Computed values

monoclinic HfO2 [P21/c], In on Hf's site next to a vacancy of O, charge 0, spin 1/2, on the O site with 3 Hf at a mean 2.08 Å, about C1 symmetry, nucleus: O with 2 Hf at 2.01 to 2.09 Å and 1 In at 2.12 Å, 2.12 Å from the atom with the most spin / r²SCAN on HSE06 geometries (remark: this charge is never the stable one; in a test radical the isotropic part was over 25% off the all-electron value) / isotropic hyperfine parameter a for ¹⁷O: -43.0 MHz / A_dip(¹⁷O) (A∥ = A_iso + 2A_dip): -6.99 MHz
zinc(II) oxide, zinc-site vacancy (V_Zn), charge 0, spin 1, about Cs symmetry, nucleus: O with 3 Zn at 1.89 to 1.90 Å, 3.51 Å from the atom with the most spin / DD-PBE0 on HSE06 geometries / isotropic hyperfine parameter a for ¹⁷O: -3.76 MHz / A_dip(¹⁷O) (A∥ = A_iso + 2A_dip): -3.90 MHz / ¹⁷O nuclear quadrupole coupling e²Qq/h: 2.89 MHz / Voronoi spin population of the atom: 0.050 electrons
α-quartz silicon dioxide [P3221, No. 154], fluorine dopant on an oxygen site neighboring a boron dopant on a silicon site (F_O–B_Si), charge -1, spin 1/2, about C1 symmetry, nucleus: O with 2 Si at 1.60 to 1.65 Å, 1.65 Å from the atom with the most spin, the lower in isotropic coupling's size of 2 such / PBEsol on HSE06 geometries (remark: this charge is never the stable one) / isotropic hyperfine parameter a for ¹⁷O: -55.2 MHz / A_dip(¹⁷O) (A∥ = A_iso + 2A_dip): -6.07 MHz / ¹⁷O nuclear quadrupole coupling e²Qq/h: -5.35 MHz / Voronoi spin population of the atom: 0.042 electrons
hexagonal lanthana [P-3m1, No. 164], oxygen self-interstitial (O_i), charge -1, spin 1/2, about C2h symmetry, nucleus: O with 6 O at 2.45 to 2.63 Å and 6 La at 2.65 to 2.69 Å, part of the defect and with the most spin / r²SCAN on HSE06 geometries (remark: this charge is never the stable one; in a test radical the isotropic part was over 25% off the all-electron value) / isotropic hyperfine parameter a for ¹⁷O: -83.3 MHz / A_dip(¹⁷O) (A∥ = A_iso + 2A_dip): -109 MHz
beta-silicon nitride [P63/m, No. 176], interstitial oxygen neighboring a carbon dopant on a silicon site (O_i–C_Si), charge -1, spin 1/2, about C1 symmetry, nucleus: O with 1 C at 1.22 Å, part of the defect, 4.3 Å from the atom with the most spin / DD-PBE0 on HSE06 geometries (remark: this charge is never the stable one) / isotropic hyperfine parameter a for ¹⁷O: 0.07 MHz / A_dip(¹⁷O) (A∥ = A_iso + 2A_dip): -0.12 MHz / ¹⁷O nuclear quadrupole coupling e²Qq/h: 9.13 MHz / Voronoi spin population of the atom: 0.000 electrons
m-zirconium dioxide, aluminum dopant on a zirconium site (Al_Zr), charge +1, spin 1, about C1 symmetry, nucleus: O with 3 Zr at 2.03 to 2.21 Å, 2.73 Å from the atom with the most spin / DD-PBE0 on HSE06 geometries (remark: a lower, rearranged state exists) / isotropic hyperfine parameter a for ¹⁷O: -5.02 MHz / A_dip(¹⁷O) (A∥ = A_iso + 2A_dip): -4.46 MHz / ¹⁷O nuclear quadrupole coupling e²Qq/h: -1.25 MHz / Voronoi spin population of the atom: 0.053 electrons
beta-Ga2O3 [C2/m], vacancy of Ga, charge 0, spin 1/2, on the Ga site with 4 O at a mean 1.84 Å, about C1 symmetry, nucleus: O with 1 O at 1.31 Å and 1 Ga at 2.20 Å, with the most spin / PBEsol on HSE06 geometries (remark: this charge is never the stable one) / isotropic hyperfine parameter a for ¹⁷O: -23.5 MHz / A_dip(¹⁷O) (A∥ = A_iso + 2A_dip): -89.2 MHz / ¹⁷O nuclear quadrupole coupling e²Qq/h: 14.7 MHz / Voronoi spin population of the atom: 0.532 electrons
InGaZnO4 [P2/m], Li on Zn's site next to N on O's site, Ga and Zn ordered in rows, charge +3, spin 1/2, on the O site with 2 Ga and 2 Zn at a mean 1.99 Å, about C1 symmetry, nucleus: O with 1 N at 1.32 Å and 2 In at 2.22 to 2.46 Å, 1.32 Å from the atom with the most spin / PBEsol on HSE06 geometries / isotropic hyperfine parameter a for ¹⁷O: -9.76 MHz / A_dip(¹⁷O) (A∥ = A_iso + 2A_dip): -34.1 MHz / ¹⁷O nuclear quadrupole coupling e²Qq/h: -10.2 MHz / Voronoi spin population of the atom: 0.201 electrons
rutile germania [P42/mnm, No. 136], germanium-site vacancy (V_Ge), charge -3, spin 1/2, about C1 symmetry, nucleus: O with 3 Ge at 1.87 to 1.91 Å, 2.65 Å from the atom with the most spin / DD-PBE0 on HSE06 geometries / isotropic hyperfine parameter a for ¹⁷O: -4.26 MHz / A_dip(¹⁷O) (A∥ = A_iso + 2A_dip): -3.84 MHz / ¹⁷O nuclear quadrupole coupling e²Qq/h: 7.61 MHz / Voronoi spin population of the atom: 0.018 electrons
zirconium orthosilicate [I41/amd, No. 141], zirconium-site vacancy (V_Zr), charge -3, spin 1/2, about Cs symmetry, nucleus: O with 1 Si at 1.63 Å and 2 Zr at 2.13 to 2.32 Å, 2.86 Å from the atom with the most spin, mean of 2 alike / PBEsol on HSE06 geometries (remark: this charge is never the stable one; the state is in doubt) / isotropic hyperfine parameter a for ¹⁷O: -2.55 MHz / A_dip(¹⁷O) (A∥ = A_iso + 2A_dip): -4.47 MHz / Voronoi spin population of the atom: 0.026 electrons
magnesia, carbon dopant on an oxygen site (C_O), charge +3, spin 1/2, about Cs symmetry, nucleus: O with 6 Mg at 1.99 to 2.15 Å, 3.94 Å from the atom with the most spin, mean of 2 alike / HSE06 (remark: this charge is never the stable one) / isotropic hyperfine parameter a for ¹⁷O: -0.88 MHz / A_dip(¹⁷O) (A∥ = A_iso + 2A_dip): -0.44 MHz / ¹⁷O nuclear quadrupole coupling e²Qq/h: -0.42 MHz / η: 0.53 / Voronoi spin population of the atom: 0.002 electrons / integrated p spin density inside the atomic PAW sphere: 0.001 electrons
alpha-Al2O3 [R-3c], Zn on Al's site, charge 0, spin 1/2, about C1 symmetry, nucleus: O with 3 Al at 1.89 to 1.99 Å and 1 Zn at 2.08 Å, with the most spin / HSE06 / isotropic hyperfine parameter a for ¹⁷O: -39.9 MHz / A_dip(¹⁷O) (A∥ = A_iso + 2A_dip): -57.5 MHz / ¹⁷O nuclear quadrupole coupling e²Qq/h: -6.23 MHz / η: 0.44 / Voronoi spin population of the atom: 0.348 electrons / s contribution to the site's PAW-sphere spin magnetisation: 0.007 electrons
c-indium(III) oxide, oxygen self-interstitial neighboring a titanium dopant on an indium site (O_i–Ti_In), charge 0, spin 1/2, on the In site with 6 O at a mean 2.19 Å, about C1 symmetry, nucleus: O with 1 Ti at 1.85 Å, 1 O at 2.04 Å and 1 In at 2.15 Å, part of the defect and with the most spin / HSE06 (remark: this charge is never the stable one) / isotropic hyperfine parameter a for ¹⁷O: -50.0 MHz / A_dip(¹⁷O) (A∥ = A_iso + 2A_dip): -86.1 MHz / ¹⁷O nuclear quadrupole coupling e²Qq/h: -7.46 MHz / η: 0.80 / Voronoi spin population of the atom: 0.539 electrons / s contribution to the site's PAW-sphere spin magnetisation: 0.010 electrons
ordered Hf0.5Zr0.5O2 [Pc, No. 7], copper dopant on a hafnium site (Cu_Hf), polar orthorhombic phase, Hf and Zr in alternate (001) planes, charge -2, spin 1/2, about C1 symmetry, nucleus: O with 1 Hf at 2.11 Å, 2 Zr at 2.12 to 2.21 Å and 1 Cu at 2.19 Å, 2.19 Å from the atom with the most spin / DD-PBE0 on HSE06 geometries / isotropic hyperfine parameter a for ¹⁷O: -25.8 MHz / A_dip(¹⁷O) (A∥ = A_iso + 2A_dip): -8.63 MHz / ¹⁷O nuclear quadrupole coupling e²Qq/h: -0.69 MHz / Voronoi spin population of the atom: 0.047 electrons
HfSiO4 [I41/amd], vacancy of Si, charge 0, spin 1, about C1 symmetry, nucleus: O with 1 Si at 1.64 Å and 2 Hf at 2.14 to 2.24 Å, 2.67 Å from the atom with the most spin / PBEsol on HSE06 geometries (remark: a lower, rearranged state exists; the state is in doubt) / isotropic hyperfine parameter a for ¹⁷O: -2.60 MHz / A_dip(¹⁷O) (A∥ = A_iso + 2A_dip): -2.23 MHz / ¹⁷O nuclear quadrupole coupling e²Qq/h: -2.18 MHz / Voronoi spin population of the atom: 0.024 electrons